Computed values

Within EAM (force field), monoclinic Ni1 Pt3 Ti1 in Cm, no. 8 is found to have a transverse speed of sound in a polycrystal of 1.975 km/s and an elastic Debye temperature of 272.5 K.